Computed values

| Crystal | System | Theory | Remark | Result |
|---|---|---|---|---|
| Cu3Au(111) on top of LaInO3(010) | - | r2SCAN+rVV10 | - | vertical distance across the interface 1.74 Å |
| GaSb/In0.375Al0.625As0.4375Sb0.5625 on GaSb(001) | - | HSE06 + spin-orbit coupling | - | CBO (second layer relative to the first layer) 0.115 eV; VBO (first layer relative to the second layer) 0.502 eV; computed energy gap of the first layer 0.589 eV; computed energy gap of the second layer 1.206 eV |
| cubic BP(111)A/cubic GaN(111)B, lattice match 4 | - | r2SCAN+rVV10 with dielectric-dependent hybrid r2SCAN band edges | not checked against measurements | VBO (film relative to the substrate) 2.26 eV; CBO (film relative to the substrate) 0.77 eV |
| hexagonal MoC(10-10)/hexagonal NiAs(10-10) interface | - | r2SCAN+rVV10 | - | interfacial work of separation 2.32 J m⁻²; shortest interatomic distance across the interface 1.88 Å; interfacial contact potential 0.38 eV |
| YSi/Si(110) interface, with segregated Li | - | r2SCAN | - | interfacial energy γ 0.66 J m⁻² |
| InP0.25As0.75/InP0.125As0.875 heterojunction grown on GaSb(110) | - | HSE06 + spin-orbit coupling | - | CBO (second layer relative to the first layer) -0.026 eV; VBO (first layer relative to the second layer) -0.042 eV; computed energy gap of the first layer 0.391 eV; computed energy gap of the second layer 0.323 eV |
| tin sitting on aluminum or indium sites where the In0.5Al0.5As layer meets the underlying InP(001) | incorporated dose: 1.43x10^14 at/cm2 | r2SCAN | - | segregation energy from bulk InP -0.13 eV; segregation energy from bulk In0.5Al0.5As -0.02 eV; partition energy in In0.5Al0.5As relative to InP -0.10 eV |
| R-3m Sr3V2O8(0001) on Pn-3m SiC2N4(111) | - | r2SCAN+rVV10 with HSE06 band edges | - | VBO (film relative to the substrate) -1.60 eV; CBO (film relative to the substrate) -1.93 eV |
| I4/mmm TiGa3(001) on I4/m Hf5Te4(110) | - | r2SCAN+rVV10 | - | interfacial work of separation 1.76 J m⁻²; shortest interatomic distance across the interface 2.64 Å; interfacial contact potential 0.79 eV |
| NiAl(110) on TaN-ended Ta2N(10−11) (ε-Fe2N structure) | - | r2SCAN+rVV10 | - | interfacial work of separation 2.63 J m⁻²; work of adhesion (capped at twice the metal surface energy) 2.63 J m⁻²; contact angle (CA) 72 °; vertical distance across the interface 2.01 Å |
| defect chalcopyrite ZnAl2Se4(100)/cubic La2O3(110) interface | - | r2SCAN+rVV10 | - | interfacial work of separation 0.20 J m⁻²; shortest interatomic distance across the interface 2.98 Å; interfacial dipole 0.23 eV |
| tetragonal AgInS2(110)/tetragonal AgAlSe2(110), lattice match 3 | - | r2SCAN+rVV10 | this method missed its lab check | VBO (film relative to the substrate) -0.12 eV; CBO (film relative to the substrate) -1.10 eV |
| Ir(111) on top of ReB2(11−20) | - | r2SCAN+rVV10 | - | interfacial work of separation 5.40 J m⁻²; work of adhesion (capped at twice the metal surface energy) 5.40 J m⁻²; vertical distance across the interface 1.80 Å |
| ZnTe/CdTe0.3125S0.6875 heterojunction grown on ZnTe(001) | - | HSE06 + spin-orbit coupling | - | CBO (second layer relative to the first layer) -1.196 eV; VBO (first layer relative to the second layer) 0.511 eV; computed energy gap of the first layer 1.989 eV; computed energy gap of the second layer 1.304 eV |
| hexagonal KSnAs(10-10)/chalcopyrite CuAlTe2(001) interface | - | r2SCAN+rVV10 | - | interfacial work of separation 0.49 J m⁻²; shortest interatomic distance across the interface 2.69 Å; interfacial dipole -1.64 eV |
| cubic YSe(100)/orthorhombic Sr2Sn(001) interface | - | r2SCAN+rVV10 | this method failed a lab check: work of separation | interfacial work of separation 0.78 J m⁻² |
| cubic CuBr(110)/tetragonal Ga2AsP(100) [zincblende (110)], lattice match 3 | - | r2SCAN+rVV10 | this method missed its lab check | VBO (film relative to the substrate) 0.30 eV; CBO (film relative to the substrate) -0.23 eV |
| crystalline WZrC2 on amorphous ZrO2 with 2 O/nm² between them | - | r2SCAN | a learned potential made the glass | work function of the separated electrode 5.084 eV; unrelaxed interfacial separation energy per unit area 3.644 J m⁻² |
| Ti5Ge3/3C-SiC(110) interface | - | r2SCAN with HSE06 band edges | this method failed its lab check | Schottky barrier height for electrons 0.06 eV; Schottky barrier height for holes 2.17 eV |
| trigonal Ta2C(01-11)/tetragonal Si3Ge(112) [diamond structure (110)] interface | - | r2SCAN+rVV10 | - | shortest interatomic distance across the interface 2.47 Å; interfacial dipole -0.32 eV |
| Pm-3m TbMg(110) on P6422 TaSi2(10-10) | - | r2SCAN+rVV10 | - | interfacial work of separation 3.25 J m⁻²; shortest interatomic distance across the interface 2.63 Å; interfacial contact potential -0.84 eV |
| hexagonal TaSi2(0001)/trigonal La2O2Se(0001) | - | r2SCAN+rVV10 with HSE06 band edges | this method failed a lab check: a barrier's change between two metals on one substrate | Schottky barrier height for electrons 0.93 eV; Schottky barrier height for holes 2.33 eV |
| cubic TiC(100)/hexagonal VB2(10-12) interface | - | r2SCAN+rVV10 | - | interfacial work of separation 4.05 J m⁻²; shortest interatomic distance across the interface 1.67 Å; interfacial contact potential 0.71 eV |
| HfGa3 on Si(110) | - | r2SCAN | - | interfacial energy γ 1.01 J m⁻² |